Hg4Be3SnTe8 in P-4 | r2SCAN+rVV10 | total magnetic moment per atom: 0.00 Bohr magnetons per atom
Zn4GaAlAs2Se4 in C2 | r2SCAN with spin-orbit coupling | r2SCAN valence-band split-off energy: 0.334 eV | r2SCAN spin splitting at the valence band maximum: 0.000 meV | linear spin-splitting coefficient at the valence band maximum (r2SCAN): 0.07 eV Å | proportion of Rashba-type spin texture at the VB edge calculated with r²SCAN: 48 % | r2SCAN share of the spin texture along one axis near the VBM: 100 %